Within r2SCAN shifted to the HSE06 gap, Na₃Dy₃HfS₈ (R3̄m) (remark: 4f levels left out) is found to have an energy at which direct absorption first reaches 1 per micrometre of 3.27 eV, a calculated absorption onset relative to the band gap of 0.42 eV, an energy at which direct absorption first reaches 10 per micrometre of 3.79 eV, a direct absorption coefficient at 589 nm of 0.00 per μm and a limiting efficiency of a 0.5-micrometre-thick solar cell based on the direct absorption spectrum of 2.8 %.
CrAsO4 (Cmmm) was studied in r2SCAN+U shifted to the HSE06 gap, where its energy at which direct absorption first reaches 1 per micrometre equals 4.11 eV, its calculated absorption onset relative to the band gap equals 1.02 eV, its energy at which direct absorption first reaches 10 per micrometre equals 4.79 eV, its direct absorption coefficient at 589 nm equals 0.00 per μm and its limiting efficiency of a 0.5-micrometre-thick solar cell based on the direct absorption spectrum equals 0.2 %.
Within r2SCAN+U shifted to the HSE06 gap, CaMnF₄ (C2/c) is found to have an energy at which direct absorption first reaches 1 per micrometre of 6.82 eV, a calculated absorption onset relative to the band gap of 1.45 eV, an energy at which direct absorption first reaches 10 per micrometre of 9.04 eV, a direct absorption coefficient at 589 nm of 0.00 per μm and a limiting efficiency of a 0.5-micrometre-thick solar cell based on the direct absorption spectrum of 0.0 %.
K₃Tb₃ThSe₈ (R3̄m) was studied in r2SCAN+rVV10 shifted to the HSE06 gap (remark: 4f levels left out), where its energy at which direct absorption first reaches 1 per micrometre equals 3.21 eV, its calculated absorption onset relative to the band gap equals 0.46 eV, its energy at which direct absorption first reaches 10 per micrometre equals 3.44 eV, its direct absorption coefficient at 589 nm equals 0.00 per μm and its limiting efficiency of a 0.5-micrometre-thick solar cell based on the direct absorption spectrum equals 2.5 %.
Within r2SCAN+U+rVV10 shifted to the HSE06 gap, C₆H₁₃Cl₂Fe₂NO₁₁ (Cc) is found to have an energy at which direct absorption first reaches 1 per micrometre of 3.80 eV, a calculated absorption onset relative to the band gap of 0.09 eV, an energy at which direct absorption first reaches 10 per micrometre of 4.21 eV, a direct absorption coefficient at 589 nm of 0.00 per μm and a limiting efficiency of a 0.5-micrometre-thick solar cell based on the direct absorption spectrum of 0.4 %.
γ-lithium metaborate was studied in r2SCAN shifted to the HSE06 gap, where its energy at which direct absorption first reaches 1 per micrometre equals 10.30 eV, its calculated absorption onset relative to the band gap equals 1.09 eV, its energy at which direct absorption first reaches 10 per micrometre equals 10.63 eV, its direct absorption coefficient at 589 nm equals 0.00 per μm and its limiting efficiency of a 0.5-micrometre-thick solar cell based on the direct absorption spectrum equals 0.0 %.
Within r2SCAN+U+rVV10 shifted to the HSE06 gap, Pb₃MnBr₈ (C222) is found to have an energy at which direct absorption first reaches 1 per micrometre of 2.94 eV, a calculated absorption onset relative to the band gap of 0.08 eV, an energy at which direct absorption first reaches 10 per micrometre of 3.23 eV, a direct absorption coefficient at 589 nm of 0.00 per μm and a limiting efficiency of a 0.5-micrometre-thick solar cell based on the direct absorption spectrum of 5.2 %.
Within r2SCAN+rVV10 shifted to the HSE06 gap, Cs₄Ag₆S₅ (P31m) is found to have an energy at which direct absorption first reaches 1 per micrometre of 3.43 eV, a calculated absorption onset relative to the band gap of 0.28 eV, an energy at which direct absorption first reaches 10 per micrometre of 3.76 eV, a direct absorption coefficient at 589 nm of 0.00 per μm and a limiting efficiency of a 0.5-micrometre-thick solar cell based on the direct absorption spectrum of 1.4 %.
Within r2SCAN+rVV10 shifted to the HSE06 gap, C₉H₈Br₂O (P2₁/c) is found to have an energy at which direct absorption first reaches 1 per micrometre of 5.00 eV, a calculated absorption onset relative to the band gap of 0.23 eV, an energy at which direct absorption first reaches 10 per micrometre of 5.00 eV, a direct absorption coefficient at 589 nm of 0.00 per μm and a limiting efficiency of a 0.5-micrometre-thick solar cell based on the direct absorption spectrum of 0.0 %.
Within r2SCAN shifted to the HSE06 gap, CuMoO4 (Cmcm) is found to have an energy at which direct absorption first reaches 1 per micrometre of 3.73 eV, a calculated absorption onset relative to the band gap of 0.06 eV, an energy at which direct absorption first reaches 10 per micrometre of 4.42 eV, a direct absorption coefficient at 589 nm of 0.00 per μm and a limiting efficiency of a 0.5-micrometre-thick solar cell based on the direct absorption spectrum of 0.4 %.
Within r2SCAN shifted to the HSE06 gap, KCoC₄O₄ (C2/c) is found to have an energy at which direct absorption first reaches 1 per micrometre of 5.00 eV, a calculated absorption onset relative to the band gap of 0.01 eV, an energy at which direct absorption first reaches 10 per micrometre of 5.05 eV, a direct absorption coefficient at 589 nm of 0.00 per μm and a limiting efficiency of a 0.5-micrometre-thick solar cell based on the direct absorption spectrum of 0.0 %.
ZnScCrO₄ (Imma) was studied in r2SCAN+U shifted to the HSE06 gap, where its energy at which direct absorption first reaches 1 per micrometre equals 5.03 eV, its calculated absorption onset relative to the band gap equals 0.40 eV, its energy at which direct absorption first reaches 10 per micrometre equals 5.44 eV, its direct absorption coefficient at 589 nm equals 0.00 per μm and its limiting efficiency of a 0.5-micrometre-thick solar cell based on the direct absorption spectrum equals 0.0 %.